Compound, Symmetry, Functional, Remark, Magnetic moment [Bohr magnetons per atom]
TaIrSi, Pnma, r2SCAN meta-GGA, -, 0.0
CuNb3O8, P2_1/c, r2SCAN meta-GGA, -, 0.0
InZr6Sn16RuO48, P-31m, r2SCAN meta-GGA, the magnetic order is undecided, 0.0
CaRhO3, I4/m, HSE06 hybrid DFT, the magnetic order is undecided, 0.2
NaScTe, I4/mmm, DFT (PBEsol), the magnetic order is undecided, 0.0
Hf6Sn2C5, R-3m, r2SCAN+rVV10, -, 0.0
Ni2MoO6, P-31m, r2SCAN+U, -, 0.0
Sc2Te2Se, Fddd, r2SCAN+rVV10, -, 0.0
FeTaSb7(BF4)7F36, Pm, r2SCAN+rVV10, the magnetic order is undecided, 0.1
Fe8SnSe18, Pnnm, r2SCAN+rVV10, -, 0.0
CuAl, Pm-3m, r2SCAN meta-GGA, -, 0.0
Tl2Bi3Te5, R-3m, r2SCAN meta-GGA, -, 0.0
HgGa2O4, Fd-3m, r2SCAN meta-GGA, -, 0.0
K2Ni9In2Sn5, P-3m1, r2SCAN+rVV10, the magnetic order is undecided, 0.0
Tm4Y3P3S6, P31m, r2SCAN+rVV10, 4f moments left out, 0.0
KBa5BiZn3Ge5O21, P2, r2SCAN meta-GGA, -, 0.0
PbGa3Te4, C2/m, r2SCAN+rVV10, -, 0.0
TiRu7O16, Immm, r2SCAN meta-GGA, -, 0.1
AlN, P6cc, r2SCAN meta-GGA, -, 0.0
Ag12Hg6PdGe5S24, P1, r2SCANh, -, 0.0
Bi2VO5, I4mm, r2SCAN meta-GGA, -, 0.0
Ca2Nd2Mn2O9, P2_1/c, HSE06 hybrid DFT, 4f moments left out, 0.0
SnBiSb2, R3m, r2SCAN+rVV10, -, 0.0
RaBa(O2)2, Pnma, r2SCAN+rVV10, -, 0.0